Calculated properties

formula  space group  theory  F<sub>vib</sub> including zero-point energy at 50 K [meV per atom]  F<sub>vib</sub> including zero-point energy at 100 K [meV per atom]  F<sub>vib</sub> including zero-point energy at 200 K [meV per atom]  F<sub>vib</sub> including zero-point energy at 298 K [meV per atom]  F<sub>vib</sub> including zero-point energy at 600 K [meV per atom]  F<sub>vib</sub> including zero-point energy at 1000 K [meV per atom]
Cs4HF3  Pm-3m  r2SCAN+rVV10  29  21  -7  -47  -209  -483
orthorhombic gadolinium orthoaluminate  -  r2SCAN meta-GGA  72  71  64  49  -29  -187
Ag<sub>3</sub>Cu<sub>3</sub>P<sub>2</sub>S<sub>8</sub>  P1, #1  r2SCAN meta-GGA  38  34  14  -15  -146  -377
hexagonal potassium hexafluoromanganate  -  r2SCAN+U  50  47  32  8  -105  -312
AgCuCrF<sub>6</sub>  C2/c, #15  r2SCAN+U  49  46  31  8  -103  -307
Bi<sub>6</sub>O<sub>8</sub>S  R-3, #148  r2SCAN meta-GGA  45  40  22  -6  -131  -354
BaPb<sub>2</sub>IF<sub>5</sub>  P4/nmm, #129  r2SCAN meta-GGA  29  23  -1  -35  -182  -437
Na<sub>5</sub>Dy<sub>4</sub>Si<sub>4</sub>O<sub>16</sub>F  I-4, #82  r2SCAN meta-GGA  72  70  61  43  -44  -214
LiPrO2  P21/c  r2SCAN meta-GGA  59  58  49  32  -58  -234
praseodymium oxide iodide  P4/nmm, #129  r2SCAN+rVV10  38  33  12  -18  -152  -388
Sr3CoTi2O9  P-3m1  r2SCAN+U  60  59  50  32  -59  -235
Ca<sub>2</sub>MgPt<sub>2</sub>  Immm, #71  r2SCAN meta-GGA  27  22  0.0  -34  -180  -433